DFT results

Q: What does harmonic transition-state theory on r2SCAN+rVV10//rev-vdW-DF2 give for C2 dissociation (C2* → 2 C*) over Ir(100) (remark: the same calculation in rev-vdW-DF2 missed its lab check on barriers)?
A: The log10 of the forward rate constant in s⁻¹ (200 °C) is 1.4, the log10 of the forward rate constant in s⁻¹ (300 °C) is 3.5, the log10 of the forward rate constant in s⁻¹ (400 °C) is 4.9 and the log10 of the backward rate constant in s⁻¹ (300 °C, per site at unit coverages) is -9.2.